First-principles data

cubic Sr2ZrAlO6 [Fm-3m, cubic], substitutional hafnium on the zirconium site (HfZr), sublattice concentration 1/4 / r2SCAN meta-GGA / lattice parameter a: 7.925 Å / mean distance between the dopant and its 6 nearest neighbours: 2.060 Å / relative variation of the volume per atom: -0.244 %